At the PET-OMat-S (machine-learned potential) level, Nb3W2Mo (P2/m) (+1.5% uniaxial strain along [001]) shows a volume of 17 A^3/atom. At the PET-OMat-S (machine-learned potential) level, W2C (P-31m) shows a volume of 13 A^3/atom.